Within r²SCAN+DMFT at 600 K with a fixed double counting, paramagnetic, NdNiGe2 (space group Cmcm) (remark: 4f levels left out; 4f moments left out) is found to have a PM-state E$_{gap}$ (DMFT) of 0.0 eV, a mass enhancement m*/m from DFT+DMFT of 1.12, a Sommerfeld constant per formula unit calculated within DMFT of 4.4 mJ/(mol K²), a maximum instantaneous local moment along a single axis (DMFT) of 0.98 μ_B and a maximum persistent local moment μ$_{loc}$ (one Cartesian component, paramagnetic DMFT) of 0.06 μ_B.
Within r²SCAN+rVV10, TiF (space group R-3m) is found to have a mass per unit volume of 4.27 g/cm3, an energy of cohesion of 5.42 eV/atom and a N(E$_{F}$) of 0.27 per eV per atom.
Cs$_{3}$AuPb$_{4}$ (space group Pmmn) was studied in DFT (r2SCAN), where its mass per unit volume equals 6.47 g/cm3, its decomposition energy (negative if stable) equals -33 meV/atom and its energy of cohesion equals 2.49 eV/atom.
The (201) surface plane of Er$_{3}$ZrN$_{4}$ (space group Cmmm) was studied in DFT (r2SCAN), where its γ$_{surf}$ equals 1.32 J/m^2.
Zn$_{2}$As$_{2}$O$_{7}$ (space group C2/c) was studied in derived from DFT (r²SCAN), where its starting DFT (r2SCAN) gap for G0W0 equals 2.88 eV.
As measured, Li0.5Al2.5S4 (alloy, spinel, Fd-3m) has a density of 2.65 g/cm³ (X-ray density). Within DFT (r2SCAN), LiAl5S8 (space group F-43m) is found to have a mass per unit volume of 2.64 g/cm3, a decomposition energy (negative if stable) of 5 meV/atom and an energy of cohesion of 4.39 eV/atom.
The (10-11) surface plane of NiAs-type AuSn was studied in DFT (r2SCAN), where its WF equals 4.52 eV.
The (211) surface plane of Co$_{2}$AlGe (space group Fm-3m) was studied in DFT (r2SCAN), where its WF equals 4.48 eV.
La3MnFeSe7 (space group P63) was studied in DFT (r2SCAN), where its volume equals 25.8 Å³ per atom.
Within DFT (r2SCAN), La3Rh2 (space group R-3) (remark: the magnetic order is undecided) is found to have a total magnetic moment per atom of 0.04 Bohr magnetons per atom.
Within DFT (r2SCAN), hauerite (MnS$_{2}$) (space group Pa-3) is found to have a shear modulus G of 39 GPa and an E of 98 GPa.
Within hybrid DFT (HSE06), BaCN$_{2}$ (space group R-3c) is found to have a theoretical direct gap E$_{g}$^dir of 3.28 eV.
rock-salt LaSe (space group Fm-3m) was studied in DFT (r2SCAN), where its total magnetic moment per atom equals 0.00 Bohr magnetons per atom.
Experimentally, Co (Fm-3m) has a mean surface energy of 1.95 J/m² (solid at melting point). The (110) surface plane of face-centered cubic Co was studied in DFT (r2SCAN), where its γ$_{surf}$ equals 2.75 J/m^2.
Na$_{2}$SnF$_{6}$ (space group P4$_{2}$/mnm) was studied in the RPA on formation and cohesion (on r²SCAN's orbitals) (remark: from white Sn), where its formation energy in the random phase approximation equals -2.90 eV/atom.
Zr5Mo (space group C2/m) was studied in DFT (r2SCAN), where its shear modulus G equals 41 GPa and its E equals 108 GPa.
Within r²SCAN+rVV10, Bi$_{3}$SbS$_{6}$ (space group P2$_{1}$/m) is found to have a total magnetic moment per atom of 0.00 Bohr magnetons per atom.
The (110) surface plane of VFeSb (space group F-43m) was studied in DFT (r2SCAN), where its γ$_{surf}$ equals 1.48 J/m^2.
Within DFT (r2SCAN), BiAlS$_{2}$ (space group P2$_{1}$) is found to have a total magnetic moment per atom of 0.00 Bohr magnetons per atom.
Fe$_{2}$P$_{2}$O$_{7}$ (space group P-1) was studied in r²SCAN+U, where its enthalpy of formation equals -2.23 eV/atom.
Ti$_{3}$Pd$_{2}$ (space group I4/mmm) was studied in DFT (r2SCAN), where its total magnetic moment per atom equals 0.00 Bohr magnetons per atom.
Within an optimally tuned hybrid (PBE-based), CdAsP (space group Pna21) is found to have a tuned fraction of short-range exact exchange of 24.1 % and a position variance ⟨r²⟩ − ⟨r⟩² of the tuning Wannier function of 3.88 Å².
Within DFT (r2SCAN), the (100) surface plane of Ti$_{3}$ON$_{3}$ (space group I-43m) is found to have a WF of 3.91 eV.
Ba$_{3}$SiI$_{2}$ (space group Fddd) was studied in DFT (r2SCAN), where its total magnetic moment per atom equals 0.00 Bohr magnetons per atom.